First-principles data

According to HSE06, paratellurite (TeO2) (-2% [001] uniaxial strain) has a calculated band gap of 4.1 eV. In experiments on unstrained TeO2 (α, P41212), the optical gap is 3.75 eV.

At the MGGAC level, trigonal Sn3Cd3SSe5 in P3m1, #156 shows a calculated band gap of 0.6 eV.